With HSE06 hybrid DFT, we obtain for Nb2Ta in C2/m (+1.5% uniaxial strain along [100]) a density of states within about 0.2 eV of the Fermi level of 1.199 states/eV per atom and a mean Fermi velocity of 5.379 10⁵ m/s.
With GFN1-xTB (tight binding), we obtain for ordered GaP0.8Sb0.2 in R3m (remark: without LO-TO splitting) a highest zone-center phonon frequency of 343 cm-1.
Calculations on SnZnCu2S4 in I-4 with HSE06 hybrid DFT yield a calculated band gap of 1.3 eV.
With r2SCAN+D4, we obtain for ordered In0.2Ga0.8P in I-4m2 (remark: without LO-TO splitting) a highest zone-center phonon frequency of 386 cm-1.
With BEEF-vdW, we obtain for NbPt3 in Fmmm a density of states within about 0.4 eV of the Fermi level of 0.586 states/eV per atom.
With HSE06 hybrid DFT, we obtain for NiAs-type BaO a calculated band gap of 3.8 eV. In the lab, BaO (phase not stated) shows a band gap of 3.8 eV (123 to 303 K).
Calculations on AuRbCsP in Ama2 with PET-MAD-S 1.6 (machine-learned potential) yield a volume of 33 Å³/atom.
Calculations on ordered SnS1.5Se0.5 in Ima2 (-2% biaxial strain in the (001) plane) with r2SCAN meta-GGA (remark: without LO-TO splitting) yield a highest zone-center phonon frequency of 321 cm-1.
Calculations on ordered Si1.5Ge0.5C3 in Cm (+1.5% biaxial strain in the (100) plane) with OFR2 yield an energy relative to the unstrained cell of 6.097 meV/atom and a mean in-plane stress, positive in tension of 6.714 GPa.
With PET-MAD-S 1.6 (machine-learned potential), we obtain for V4GaAlN2 in P-6m2 an elastic constant C44 of 144.5 GPa, a Poisson's ratio (Hill average) of 0.237, a longitudinal speed of sound in a polycrystal of 7.788 km/s, a transverse speed of sound in a polycrystal of 4.571 km/s and an elastic Debye temperature of 671.6 K.
Calculations on Au2BaSiO3Se in P1 with HSEsol yield a calculated smallest direct gap of 2.301 eV.
Calculations on ordered InP0.4As0.4Sb0.2 in I-4m2 with DFT-LDA yield a formation energy of -0.2 eV/atom.
Calculations on Y6C2NO3 in C2/m (at 2 GPa) with HSE06 hybrid DFT yield a density of states within about 0.4 eV of the Fermi level of 0.119 states/eV per atom.
Calculations on RbN3 in P4/mmm with r2SCAN meta-GGA yield a volume of 19 Å³/atom.
Calculations on W6TaTi in Amm2 with DFT (PBEsol) yield a density of states within about 0.2 eV of the Fermi level of 0.571 states/eV per atom.
With HISS+SOC, we obtain for Ta6CSb in R-3 a density of states within about 0.2 eV of the Fermi level of 0.507 states/eV per atom.
With DFT (PBEsol), we obtain for Sr2PtPd3 in R-3m a phonon-limited resistivity at 300 K of 22 μΩ cm.
Calculations on CdIn2GeO6 in R-3 with PET-MAD-S 1.6 (machine-learned potential) yield an elastic constant C44 of 58.25 GPa, a Poisson's ratio (Hill average) of 0.293, a longitudinal speed of sound in a polycrystal of 5.987 km/s, a transverse speed of sound in a polycrystal of 3.240 km/s and an elastic Debye temperature of 469.2 K.
Calculations on Si5C3 in R3m with PET-OMAD-S (machine-learned potential) yield a volume of 12 Å³/atom.
With r2SCAN+SOC, we obtain for In4N2PAs in P3m1 a formation energy of 0.0 eV/atom.
Calculations on TiWNbC3 in Cm with HSEsol yield a calculated band gap of 0.0 eV.
Calculations on open-framework Si (Si24) (+2.25% shear strain between [010] and [001]) with HSE06 hybrid DFT yield a mean distance to the nearest neighbour of 2.340 Å, a shortest distance from Si to its first shell of neighbours of 2.333 Å and a longest distance from Si to its first shell of neighbours of 2.384 Å.
With HSE06 hybrid DFT, we obtain for Zn7SeS5Te in Cm a formation energy of -0.9 eV/atom.
With r2SCAN meta-GGA, we obtain for SnMnLi2Se4 in I-4 (-3% biaxial strain in the (001) plane) a highest zone-centre vibration of the computed cell of 369.7 cm⁻¹, a largest spin moment on one atom of 4.402 μB, an energy relative to the unstrained cell of 4.959 meV/atom and a mean in-plane stress, positive in tension of -1.078 GPa.